Compound & Symmetry & System & Functional & Quadrupole coupling eQVzz/h of ¹¹B [MHz] & Field-gradient asymmetry η & Net spin on the atom (in its Voronoi cell) [electrons] & Net s spin on the atom (in its PAW sphere) [electrons] & Net p spin on the atom (in its PAW sphere) [electrons] \\
\hline
cubic BN & F$\bar{4}$3m, #216 & carbon–carbon defect pair (CB–CB), charge +1, spin 1/2, about Cs symmetry, nucleus: B with 4 N at 1.54 to 1.60 Å, 2.55 Å from the atom with the most spin, mean of 2 alike & HSE06 hybrid DFT & 0.51 & 0.80 & 0.009 & 0.001 & 0.005 \\